Calculated properties

Task: estimate the HSE result for the (Li(Al) + Mg(Al)) complex in wurtzite aluminum nitride (#186) (charge -1, spin 1, about Cs symmetry, nucleus: Al with 4 N at 1.84 to 1.90 Å, 3.87 Å from the atom with the most spin, mean of 2 alike).
Answer: ²⁷Al quadrupolar coupling constant 5.53 MHz, asymmetry parameter η 0.39, net spin within the atom's Voronoi cell -0.002 electrons, l = 0 projected spin population in the atom's PAW sphere -0.003 electrons, l = 1 component of the spin population in the atom's PAW sphere -0.005 electrons and d contribution to the site's PAW-sphere spin magnetisation 0.004 electrons

Q: What does PBEsol on HSE06 geometries give for the (Ca(Al) + Y(Al)) complex in sapphire (alumina) (charge 0, spin 1/2, about C1 symmetry, nucleus: Al with 6 O at 1.81 to 1.98 Å, 1.96 Å from the atom with the most spin) (remark: the sign means little, as η is near 1)?
A: The ²⁷Al quadrupolar coupling constant is 3.68 MHz.